TS2 for cleavage of the Si–O bond of the SiO₂ model cluster SiF₃-OSi(OH)₃ by H₂SO₄ in water, 3 further explicit waters, etchant at 1 mol/L, its parts already together, associative path; at this point: Si-O forms; B3LYP-D4/C-PCM; interatomic distance r(Si-O) for the bond to the departing group: 1.664 Å; imaginary frequency magnitude: 40 cm-1; incipient Si–O bond length: 2.617 Å; ∠(incoming group···central atom–leaving group): 81 °
HfCuGe2 [P4/nmm], r2SCAN structure; LAK + Boltzmann transport with a constant relaxation time (remark: the same calculation in r2SCAN missed its lab check on Hall coefficients for a constant mean free path); weak-field ordinary Hall coefficient at 295 K with the magnetic field along the a axis: 4.30 ×10⁻¹⁰ m³/C; ordinary Hall coefficient R0 in the low-field limit (T = 295 K, H ∥ c, negative for electrons): 0.294 ×10⁻¹⁰ m³/C; ordinary Hall coefficient R0 in the weak-field limit at 295 K, averaged over directions (negative for electron-like carriers): 2.97 ×10⁻¹⁰ m³/C
an isolated pair of neutral Na and Bi atoms, lowest electronic state found, spin-unrestricted; scalar-relativistic Hartree-Fock (remark: unlike r2SCAN's); excess of α over β electrons at an interatomic distance of 0.25 Å: 2; excess of α over β electrons at an interatomic distance of 1.4 Å: 2; excess of α over β electrons at an interatomic distance of 1.5 Å: 2
B1 MgO, zirconium atom occupying a magnesium lattice site (Zr_{Mg}), 1E20 defects/cc, defect charge +2, free-carrier scattering off; PBEsol (partly with r²SCAN force constants) + T-matrix and Boltzmann transport (remark: the same calculation in r2SCAN missed its lab check on dopants that give free carriers); lattice thermal conductivity κL at 300 K in the mass-only approximation for defect scattering: 44.8 W/m-K
surface reaction CuCl* + H* = Cu* + HCl* on the (111) facet of Cu; harmonic transition-state theory on RPBE//rev-vdW-DF2 (remark: only an estimate, as no saddle converged); log10(kf/s⁻¹) at 200 °C, per site at unit coverages: 3.8; log10(kf/s⁻¹) at 300 °C, per site at unit coverages: 5.7; log10(kf/s⁻¹) at 400 °C, per site at unit coverages: 7.1; log10 of the reverse rate coefficient in s⁻¹ per surface site at 300 °C, for unit coverages of the reacting species: 11.6
indium gallium zinc oxide InGaZnO₄ [P2/m, monoclinic], aluminum–oxygen complex (Al_{Zn}–Oᵢ), Ga and Zn ordered in rows, charge 0, spin 1/2, about C1 symmetry, nucleus: O with 2 Ga at 1.83 to 1.88 Å and 2 Zn at 2.05 to 2.25 Å, 2.49 Å from the atom with the most spin; PBEsol on HSE06 geometries (remark: this charge is never the stable one); a_iso(¹⁷O): -20.8 MHz; anisotropic ¹⁷O hyperfine coupling constant b (A∥ = a + 2b): -5.46 MHz; nuclear quadrupole coupling constant of ¹⁷O: 3.99 MHz; spin-up minus spin-down electron count in the atom's Voronoi cell: 0.033 electrons
gaseous CoI, name: cobalt monoiodide; ωB97M-V//ωB97X-D3(BJ) (remark: not checked against measurements); vertical ionization energy: 8.39 eV; adiabatic ionization energy: 8.39 eV
adsorbed NO on the (321) surface of molybdenum, in-plane cell area 1.11 nm²; rev-vdW-DF2 (remark: lies above a mixture of thinner and denser layers in rev-vdW-DF2); average binding energy per adsorbate at 6.3 per nm², with negative meaning bound: -3.56 eV; average binding energy per adsorbate at 12.6 per nm², with negative meaning bound: -3.13 eV
interfacial Al in the Mo(110)/Ti-TiN(111) coincidence interface (Ti-terminated TiN), most open Mo site substituted (one solute per 0.98 nm²), 14:13 commensurate cells, misorientation 0.8°, TiN strains 0.2% and -2.7%; r2SCAN (remark: not checked against measurements; an idealized interface, with no sites tried inside the TiN); segregation energy relative to a substitutional site in bulk Mo (negative = favorable segregation): -0.01 eV
O⁻ formation from gaseous OsO₂Cl₂ by electron-induced ion-pair dissociation, leaving OsOCl₂⁺; B2GP-PLYP-D3(BJ)//ωB97X-D3(BJ) (remark: not checked against measurements); reaction threshold energy from thermochemistry at 0 K: 12.67 eV
glassy AlF₃, reaction Al(HCOO)* + 2 F* → Al vacancy + AlF2(HCOO)(g) at a top Al atom (originally bonded to 5 F), surface area of 1.39 nm² per cell; rev-vdW-DF2//r²SCAN+rVV10 (remark: not checked against measurements; one site of one small amorphous model); ΔE_des of the etch product: 3.80 eV
a free-standing (010) film of 6 cation layers cut from monoclinic (P21/c) Hf0.5Zr0.5O2, Hf and Zr in alternate planes, in-plane lattice relaxed, with areas as cut, bare; HSE06 on r²SCAN+rVV10 geometries (remark: not checked against measurements); surface energy γ (mean of both faces): 1.30 J m-2; E_rel (reference: bulk monoclinic P21/c): 360.5 meV per cation; size of the vacuum-level shift from one face to the other: 0.03 eV
interstitial O in non-crystalline In-Ga oxide of metal ratio In:Ga = 1:5, charge -1, with O bonded to Ga at 2.08 Å, Ga at 2.11 Å; r2SCAN (remark: a learned potential made the glass); Bader charge on that O atom: -0.86 e
bare TiN(100) slab, reaction [C2H2N3]* + MoCl5 → Cl* + [C2H2N3]MoCl4* at a full inhibitor layer of 1,2,4-triazole (bound by triazole → C2H2N3* + ½ H2; 5.6 per nm²), A = 1.78 nm² per cell; rev-vdW-DF2//r²SCAN+rVV10 (remark: not checked against measurements; from a constrained structure, not a true saddle); transition-state energy referenced to the reactants at infinite separation: 3.73 eV
AlSb [F-43m], perfect screw dislocation, Burgers vector 1/2⟨110⟩, line along ⟨110⟩, core structure: shuffle set, in the middle of a six-membered ring, dipole array with cores 21 Å apart; HSE06 on r²SCAN geometries (remark: the same calculation in r2SCAN missed its lab check; the lowest core is split in two, so its energy depends on the cell); dislocation core energy difference from the r2SCAN lowest-energy core reconstruction: 0.071 eV/Å
nickel silicide Ni₂Si [Pnma, orthorhombic], (111)-oriented single crystal, current direction [1-10], completely diffuse boundary scattering at the surfaces; r²SCAN + a Boltzmann size-effect model (remark: not checked against measurements; its bulk resistivity comes from a calculation that missed its lab check); thin-film resistivity at 295 K and 5 nm thickness: 29.6 μΩ-cm; thin-film resistivity at 295 K and 10 nm thickness: 23.2 μΩ-cm; thin-film resistivity at 295 K and 20 nm thickness: 19.9 μΩ-cm
4H-SiC, magnesium atom occupying a silicon lattice site (Mg_{Si}), ground-state structure at each charge state q; DD-r²SCAN (remark: not checked against measurements); minimum principal component of the elastic dipole tensor for q = 0 (positive = expansive): 9.0 eV; intermediate eigenvalue of the elastic dipole tensor in charge state 0 (positive for lattice expansion): 9.0 eV; P1 in the 0 charge state (elastic dipole principal values ordered P1 ≥ P2 ≥ P3, positive for dilatation of the crystal): 14.9 eV
bare CoSi2(111), ending in a Si-Co-Si trilayer, C atom (bonded to 3 H and Al, and to Co of the surface) of intact adsorbed AlMe3, coverage 0.91 per nm²; PBEsol ΔSCF on r²SCAN+rVV10 geometries (remark: its lab check passed, but had no case like this; at best metastable, as a reacted form is lower); C 1s core-electron binding energy (CEBE) from EF on a scale anchored to one measured line: 283.90 eV
polar orthorhombic (Pca21) Hf0.5Zr0.5O2 with La on 3.12% of the cation sites, Y on 3.12% of the cation sites and compensating vacancies on 1.56% of the O sites, stress-free, one quasi-random Hf15Zr15LaYO63 cell; r²SCAN+rVV10; CN_eff(La): 6.4; average first-shell bond length of La: 2.400 Å; CN_eff(Hf): 6.7; average first-shell bond length of Hf: 2.130 Å; CN_eff(Zr): 6.6; average first-shell bond length of Zr: 2.144 Å
otherwise clean (10-10)-oriented GaN surface, reaction C2H5* → H* + C2H4(g) (β-hydride elimination; the group's β H atom goes to a surface Ga atom that is two bonds from its site) at two bonded surface atoms (Ga-C2H5 and N-H), A = 1.32 nm² per surface cell; rev-vdW-DF2//r²SCAN+rVV10 (remark: not checked against measurements); ΔE‡: 1.42 eV; reverse barrier from the adsorbed products: 0.12 eV; overall energy barrier including desorption (largest rise from any state to a later one): 2.07 eV
amorphous oxide with a metal composition of In:Ga:Zn = 3:2:1, O atom (bonded to 1 In, 1 Ga and 1 Zn; 2.40 Å from the defect) at interstitial H (charge +1; as a hydroxyl; nearest metals Ga at 2.4 Å, Zn at 2.5 Å, Ga at 3.1 Å, In at 3.2 Å and Zn at 3.7 Å); r2SCAN (remark: such values missed their lab check; a learned potential made the glass); ¹⁷O quadrupolar coupling constant C_Q: 3.15 MHz; electric field gradient asymmetry parameter: 0.76
zincite (ZnO), silver–sulfur complex (Ag_{Zn}–S_{O}), charge -1, atom: Zn with 3 O at 1.97 to 1.98 Å and 1 S at 2.22 Å, 2.2 Å from the defect; r2SCAN; net Bader charge on Zn in the ground state: 1.18 e; change in Zn Bader charge relative to the perfect crystal: -0.09 e
a Ga dangling bond (backed by two As and one O) near the interface of Al2O3 on cation-terminated In0.5Ga0.5As(001), 0.5 Å into the In0.5Ga0.5As from interface 2, the lower cation-terminated (001) face of In0.5Ga0.5As against Al2O3, total charge 0, reaction: Ga• + H2O → Ga-OH + H; r2SCAN (remark: one path at one site in one model; the released atom ends up bonded, not free; the products have a lower arrangement; not checked against measurements); energy of the final state with respect to the neutral dangling bond plus free H₂O: 0.13 eV
intermetallic LuCoGa₅ [P4/mmm, tetragonal], DFT-r2SCAN optimised crystal structure; LAK + Boltzmann transport with a constant relaxation time (remark: the same calculation in r2SCAN missed its lab check on Hall coefficients for a constant mean free path; the mean Hall coefficient's sign depends on the scattering that is assumed); weak-field ordinary Hall coefficient at 295 K with the magnetic field along the a axis: 1.30 ×10⁻¹⁰ m³/C; ordinary Hall coefficient R0 in the low-field limit (T = 295 K, H ∥ c, negative for electrons): -2.52 ×10⁻¹⁰ m³/C; ordinary Hall coefficient R0 in the weak-field limit at 295 K, averaged over directions (negative for electron-like carriers): 0.028 ×10⁻¹⁰ m³/C